First-principles data

Calculations on VCoSi (F-43m) with PBE (remark: doubtful) yield a static dielectric constant of 43.4.
Calculations on ordered AlAs0.75P0.25 (#215) with PBEsol (remark: doubtful) yield a static dielectric constant of 11.3.
With PBEsol, we obtain for Zn2SnGeO6 (#12) a static dielectric constant of 13.4.
Calculations on Cu2InAlO4 (#164) with PBEsol yield a static dielectric constant of 9.5.
With PBE, we obtain for ordered Al0.75Ga0.25P (#215) a static dielectric constant of 11.0.
With PBEsol, we obtain for K2Y2S3O (#6) a static dielectric constant of 12.4.
With PBEsol, we obtain for Mg2Zn2Te3Se (#160) (remark: doubtful) a static dielectric constant of 10.2.
With PBEsol, we obtain for ZrGe2Si3O12 (#1) a static dielectric constant of 5.8.
Calculations on BaSrZnTeO6 (#216) with PBEsol (remark: doubtful) yield a static dielectric constant of 25.0.
Calculations on MgZn3O4 (Pm-3m) with PBE yield a static dielectric constant of 23.0.
Calculations on ZrSnO4 (Cmmm) with LDA yield a static dielectric constant of 18.2.
With PBEsol, we obtain for Mg2Cd2CaZnO6 (#8) (remark: doubtful) a static dielectric constant of 8.6.